Calculated properties

DFT-PBEsol run on CsRbAg2ZrTe4 [P2], neutral Ag vacancy (site 2 of 2), 36-atom cell, from the pure elements finished: formation energy = 1.3 eV
PET-OMat-S+D3(BJ) (machine-learned potential) run on monoclinic Cd4HgZnTe6 (cadmium mercury zinc telluride) [Cm, monoclinic], neutral zinc on the cadmium site (Zn_{Cd}) (site 2 of 4), pure-element reservoirs, 36-atom supercell finished: formation energy = 0.0 eV
r²SCAN+SOC run on Nb2WSi6 [C222], neutral W vacancy, 36-atom cell, from the pure elements (remark: doubtful: it includes the strain energy of another functional's geometry) finished: formation energy = 3.1 eV
DFT-HSE06 run on Ta4NbWP6 [Imm2], neutral Nb-on-Ta antisite (site 2 of 4), 36-atom cell, from the pure elements (remark: doubtful: it includes the strain energy of another functional's geometry) finished: formation energy = -0.2 eV
BEEF-vdW run on tetragonal Sc3Si2 (scandium silicide) [P4/mbm, tetragonal], neutral scandium vacancy (V_{Sc}) (4-fold site), 30-atom cell, Sc-rich growth conditions (remark: doubtful: it includes the strain energy of another functional's geometry) finished: formation energy = 2.5 eV
DFT-PBEsol run on trigonal BaTlO6I [P312, trigonal], neutral copper in an interstitial position (Cu_{i}), pure-element reservoirs, 27-atom supercell (remark: doubtful: a label or description may not fit the structure that was computed) finished: formation energy = 0.9 eV
DFT-PBEsol run on monoclinic Co3PtCu4 intermetallic [P2/m, monoclinic], neutral copper on the platinum site (Cu_{Pt}), pure-element reservoirs, 32-atom supercell finished: formation energy = 0.3 eV
DFT-PBEsol run on tetragonal YPd5Ga intermetallic [P4/mmm, tetragonal], neutral native gallium interstitial (Ga_{i}), pure-element reservoirs, 28-atom supercell finished: formation energy = -2.2 eV